First-principles data

When Re_3 on hydroxylated m-HfO2(-111) (2.3 terminal and 2.3 bridging OH groups per nm²) (best structure found, including reacted configurations) is calculated with r2SCAN+rVV10 (remark: this method missed its lab check; may include a change of the surface itself; it reacts with the surface, and a lower structure may well be missing), the per-atom dissociation energy of the supported cluster into isolated adatoms is 2.57 eV. When the InP(110)-supported Au_2 cluster (bare support) (lowest-energy structure found, unreacted with the surface) is calculated with DFT (PBEsol) (remark: the same calculation in r2SCAN+rVV10 missed its lab check; the program warned about an electronic state), the per-atom dissociation energy of the supported cluster into isolated adatoms is 0.58 eV and the adatom detachment energy (one atom, final state an isolated adatom) is 1.16 eV.